Calculations on interstitial C near the SiO₂/4H-SiC interfaces on both polar faces (model 3) (0.6 Å into the amorphous SiO2 from interface 2, the C face, (000-1), of 4H-SiC against SiO2, bonded to 1 C + 1 O at charge +2, bonded to 1 C + 1 H + 1 O + 1 Si at charge -2, Fermi level at the VBM of 4H-SiC, against graphite) with r2SCAN (remark: one site in one model; includes a wider rearrangement of the stack; not checked against measurements) yield a formation energy (charge +2) of 1.25 eV, a formation energy (charge +1) of 1.77 eV and a formation energy (charge 0) of 1.84 eV.
With r2SCAN, we obtain for N diffusion along the coincidence interface of Cu(111) with N-terminated wurtzite AlN(000-1) (lattices matched 13:9 by surface cells, in-plane rotation 13.9°, AlN lattice strained to fit by -2.2% and -2.2%) (remark: this method missed its lab check; an idealized interface; the cell's two interfaces act on each other across the thin layer) an energy of the substitutional N above the most stable state of N there of 0.35 eV and an energy of the interstitial N above the most stable state of N there of 0.00 eV.
With HSE06, we obtain for the adjacent Nb_W–P_Se complex in free-standing monolayer 2H-WSe₂ (remark: depends on the cell's size; a lower bound, as the guest's own compounds aren't counted; not checked against measurements) a formation energy when neutral (W-rich, with Nb from bcc Nb and P from black P) of -0.23 eV and a formation energy when neutral (Se-rich, with Nb from bcc Nb and P from black P) of -1.20 eV.
With binary-encounter-Bethe (BEB) theory on G0W0 levels//ωB97X-D3(BJ), we obtain for gaseous ReCl3 (name: rhenium trichloride) (remark: not checked against measurements) a peak total electron-impact ionization cross section of 15.8 Å² and an electron energy at the peak of the ionization cross section of 68 eV.